First-principles data

| formula | space group | case | functional | result |
|---|---|---|---|---|
| Ag3Zn4Al4 | P-1 | neutral interstitial H (H_{i}), 33-atom simulation cell | BEEF-vdW | near-Fermi-level density of states (DOS, window half-width ≈ 0.4 eV) 0.292 states/eV per atom |
| Sn3Ge2 | I-4m2 | - | r²SCAN+D3(BJ) | near-Fermi-level density of states (DOS, window half-width ≈ 0.4 eV) 0.062 states/eV per atom |
| Cs2PdAuO4 | Amm2 | neutral native Cs interstitial (Cs_{i}), 32-atom simulation cell | PBEsol | near-Fermi-level density of states (DOS, window half-width ≈ 0.4 eV) 0.520 states/eV per atom |
| PdPt2Sb2 | R-3m | In-on-Sb substitution (In_{Sb}), 1-in-14 replacement | HSE06 | near-Fermi-level density of states (DOS, window half-width ≈ 0.4 eV) 0.310 states/eV per atom |
| Ca2Pd3Zn | R-3m | Zr-on-Ca substitution (Zr_{Ca}), 1-in-8 replacement | HISS | near-Fermi-level density of states (DOS, window half-width ≈ 0.4 eV) 0.351 states/eV per atom |
| HfPd3Ga2 | P-3m1 | - | rMS-RPBEl | near-Fermi-level density of states (DOS, window half-width ≈ 0.4 eV) 0.438 states/eV per atom |
| Ta2CrFe | Fm-3m | - | mTASK | near-Fermi-level density of states (DOS, window half-width ≈ 0.4 eV) 0.334 states/eV per atom |
| CeNiB4 | I4/mmm | Nd-on-Ce substitution (Nd_{Ce}) (21-fold site), 1-in-4 replacement | PBEsol | near-Fermi-level density of states (DOS, window half-width ≈ 0.4 eV) 0.962 states/eV per atom; spin polarisation in the vicinity of the Fermi level 23.77 %; net spin magnetic moment per cell 3.411 μ_B; maximum site-projected spin moment 2.985 μ_B |
| TaNbMoAl9 | Fmm2 | - | HSE03 | near-Fermi-level density of states (DOS, window half-width ≈ 0.4 eV) 0.267 states/eV per atom |
| SrPt2ZnIn | I-4m2 | neutral Pt-on-In antisite defect (Pt_{In}), 25-atom simulation cell | r²SCAN+SOC | near-Fermi-level density of states (DOS, window half-width ≈ 0.4 eV) 0.421 states/eV per atom |
| Sr4Pd5Zn3 | P-6m2 | - | HISS | near-Fermi-level density of states (DOS, window half-width ≈ 0.4 eV) 0.302 states/eV per atom |
| Sr2Ca4La | P3m1 | neutral Sr-on-La antisite defect (Sr_{La}), 28-atom simulation cell | HISS | near-Fermi-level density of states (DOS, window half-width ≈ 0.4 eV) 1.037 states/eV per atom |
| TaNb5 | F-43m | - | PBEsol | near-Fermi-level density of states (DOS, window half-width ≈ 0.4 eV) 0.966 states/eV per atom; mixing energy relative to Nb and Ta in the Fd-3m structure -17.93 meV/atom |
| Y2ZnGa3 | P3m1 | neutral Y vacancy (V_{Y}) (site 1 of 2), 24-atom simulation cell | r²SCAN+D3(BJ) | near-Fermi-level density of states (DOS, window half-width ≈ 0.4 eV) 0.296 states/eV per atom |
| TaHg3 | Pm-3m | Pb-on-Hg substitution (Pb_{Hg}), 4.17% Pb substitution | r2SCAN | near-Fermi-level density of states (DOS, window half-width ≈ 0.4 eV) 0.324 states/eV per atom |
| MgCo2P2 | I4/mmm | Pd substituting for Co, 1 in 10 | LDA | near-Fermi-level density of states (DOS, window half-width ≈ 0.4 eV) 0.572 states/eV per atom |